Simulation summary

AlGa2NAs2 (Imm2), under uniaxial strain of +2.25% in the [100] direction
functional: SevenNet-l3i5 (machine-learned potential)
energy relative to the unstrained cell: 2.171 meV/atom
uniaxial stress, positive in tension: 1.671 GPa

B8 MgTe, -3% (11-20) biaxial strain
functional: MACE-MPA-0 (machine-learned potential)
energy relative to the unstrained cell: 14.36 meV/atom
mean in-plane stress, positive in tension: -2.928 GPa

NbPt2 (Immm), under uniaxial strain of +1% in the [010] direction
functional: CHGNet 0.3.0 (machine-learned potential)
remark: doubtful: it relaxed to a cell whose proportions differ from the given one's by over 8%
energy relative to the unstrained cell: 0.103 meV/atom
uniaxial stress, positive in tension: 0.176 GPa

LiCa2PSe (P4/mmm), -3% (001) biaxial strain
functional: PET-OMat-S (machine-learned potential)
energy relative to the unstrained cell: 19.42 meV/atom
mean in-plane stress, positive in tension: -4.179 GPa

wurtsalt ZnZrN2 (P3m1), +3% (0001) biaxial strain
functional: GGA-PBEsol
energy relative to the unstrained cell: 27.26 meV/atom
mean in-plane stress, positive in tension: 11.96 GPa

In3Ga3P4Sb2 (P3m1), +3% shear strain between [11-20] and [1-100]
functional: r2SCAN+rVV10
energy relative to the unstrained cell: 2.715 meV/atom
shear stress: 1.135 GPa

ordered In0.75Al0.25P0.75Sb0.25 (Pmm2), +1% (100) biaxial strain
functional: revTPSS
energy relative to the unstrained cell: 1.673 meV/atom
mean in-plane stress, positive in tension: 1.163 GPa

NaAuBaTeSe (P2), -2.4% uniaxial strain along [010], other dimensions held
functional: r²SCAN
energy relative to the unstrained cell: 2.382 meV/atom
uniaxial stress, positive in tension: -0.975 GPa

zinc-blende GaAs (F-43m), under uniaxial strain of +3.6% in the [111] direction
functional: PET-OMat-S+D3(BJ) (machine-learned potential)
energy relative to the unstrained cell: 11.12 meV/atom
uniaxial stress, positive in tension: 4.288 GPa

ordered Cd0.5Mg0.5S0.5Se0.5 (R3m), +1.5% equibiaxial strain in (0001), other strain components zero
functional: GGA-PBEsol
energy relative to the unstrained cell: 4.290 meV/atom
mean in-plane stress, positive in tension: 1.758 GPa

WTe2 (R3m), -1.5% (0001) biaxial strain
functional: rev-vdW-DF2
energy relative to the unstrained cell: 5.973 meV/atom
mean in-plane stress, positive in tension: -2.325 GPa

HfSnO4 (Cmmm), -4.5% (001) biaxial strain
functional: r²SCAN
energy relative to the unstrained cell: 62.29 meV/atom
mean in-plane stress, positive in tension: -18.45 GPa

B5N3PAs (Imm2), +4.5% equibiaxial strain in (100), other strain components zero
functional: GGA-PBEsol
energy relative to the unstrained cell: 60.72 meV/atom
mean in-plane stress, positive in tension: 23.72 GPa

ordered Mg0.25Zn0.75Se0.75Te0.25 (Amm2), +3% (001) biaxial strain
functional: GAM
energy relative to the unstrained cell: 8.252 meV/atom
mean in-plane stress, positive in tension: 1.643 GPa

ordered Mg0.75Zn0.25O (Pmmm), +1.2% (001) biaxial strain
functional: rigid-ion Morse (force field)
energy relative to the unstrained cell: 2.886 meV/atom
mean in-plane stress, positive in tension: 4.030 GPa

NiCuAl (Cmcm), -1.2% (010) biaxial strain
functional: PET-OMat-S (machine-learned potential)
energy relative to the unstrained cell: 3.154 meV/atom
mean in-plane stress, positive in tension: -3.583 GPa

Hg3ZnSe4 (R3m), -1% biaxial strain in the (11-20) plane
functional: r2SCAN+D4
energy relative to the unstrained cell: 1.365 meV/atom
mean in-plane stress, positive in tension: -0.796 GPa

ZnSiO3 ilmenite, under uniaxial strain of -1.5% in the [1-100] direction
functional: r²SCAN
energy relative to the unstrained cell: 2.280 meV/atom
uniaxial stress, positive in tension: -5.369 GPa

ordered Cs0.5K0.5BeBr3 (Cm), +1.5% equibiaxial strain in (100), other strain components zero
functional: mBEEF
energy relative to the unstrained cell: 1.271 meV/atom
mean in-plane stress, positive in tension: 0.500 GPa

TeSe2 (R-3m), +3% equibiaxial strain in (0001), other strain components zero
functional: vdW-DF-C09
energy relative to the unstrained cell: 15.40 meV/atom
mean in-plane stress, positive in tension: 2.814 GPa

Cu2CdGeSeTe3 (Cm), +1.5% (001) biaxial strain
functional: r²SCAN
energy relative to the unstrained cell: 2.339 meV/atom
mean in-plane stress, positive in tension: 0.902 GPa

K2HgSnSe4 (I-42m), -1.5% biaxial strain in the (001) plane
functional: r2SCAN+rVV10
energy relative to the unstrained cell: 2.414 meV/atom
mean in-plane stress, positive in tension: -0.891 GPa

rutile GeO2 (P42/mnm), +6.75% [001]/[110] shear strain
functional: r²SCAN
energy relative to the unstrained cell: 21.02 meV/atom
shear stress: 10.73 GPa

wolframite-type InVO4 (P2/c), -3% biaxial strain in the (001) plane
functional: r2SCAN+rVV10
energy relative to the unstrained cell: 19.11 meV/atom
mean in-plane stress, positive in tension: -9.699 GPa

Rb2NaInI4 (P2/m), +1.5% biaxial strain in the (100) plane, other dimensions held
functional: GGA-PBEsol
energy relative to the unstrained cell: 1.714 meV/atom
mean in-plane stress, positive in tension: 0.418 GPa

CsRbNaAlH6 (F-43m), -0.5% (001) biaxial strain
functional: LDA
energy relative to the unstrained cell: 0.137 meV/atom
mean in-plane stress, positive in tension: -0.328 GPa

KSnH (Ama2), -3% equibiaxial strain in (001), other strain components zero
functional: r²SCAN
energy relative to the unstrained cell: 7.829 meV/atom
mean in-plane stress, positive in tension: -1.620 GPa

AlBNAs (R3m), -2% (11-20) biaxial strain
functional: GGA-PBEsol
energy relative to the unstrained cell: 11.98 meV/atom
mean in-plane stress, positive in tension: -7.825 GPa

Zn3SSe2 (I-4m2), +0.8% (001) biaxial strain
functional: r²SCAN
energy relative to the unstrained cell: 0.663 meV/atom
mean in-plane stress, positive in tension: 0.689 GPa

cubic SrF2 (Fm-3m), +4.5% [001]/[110] shear strain
functional: PET-MAD-S 1.6 (machine-learned potential)
energy relative to the unstrained cell: 3.516 meV/atom
shear stress: 1.502 GPa

ordered In0.25Ga0.5Al0.25As (Pmm2), +2.4% (100) biaxial strain
functional: r2SCAN+D3(BJ)-ATM
energy relative to the unstrained cell: 12.67 meV/atom
mean in-plane stress, positive in tension: 3.447 GPa

CsK4CuO2Se (P4/mmm), under uniaxial strain of -1.5% in the [001] direction
functional: GGA-PBEsol
energy relative to the unstrained cell: 1.170 meV/atom
uniaxial stress, positive in tension: -0.904 GPa